Ba4Pb4Ti3Nb4O24 (space group Cm) by MPB, on r²SCAN with the gap of HSE06 -> least pitch of two waveguides at 450 nm 566 nm
PbBi₂MgTi₂O₉ (space group P1) by MPB, on r²SCAN with the gap of HSE06 -> least pitch of two waveguides at 450 nm 589 nm
rutile-type ZrO₂ by MPB, on r²SCAN with the gap of HSE06 -> least pitch of two waveguides at 450 nm 695 nm
Bi₂MgTiO₆ (space group P2₁/c) by MPB, on r²SCAN with the gap of HSE06 -> least pitch of two waveguides at 450 nm 475 nm
PbBi4Mg2Ti3O15 (space group P1) by MPB, on r²SCAN with the gap of HSE06 -> least pitch of two waveguides at 450 nm 582 nm
BaNb2O6 (space group Pbam) by MPB, on r²SCAN with the gap of HSE06 -> least pitch of two waveguides at 450 nm 616 nm
ZnMoO₄ (space group C2/m) by MPB, on r²SCAN with the gap of HSE06 -> least pitch of two waveguides at 450 nm 736 nm
TiGeO₄ (space group Cmmm) by MPB, on r²SCAN with the gap of HSE06 -> least pitch of two waveguides at 450 nm 580 nm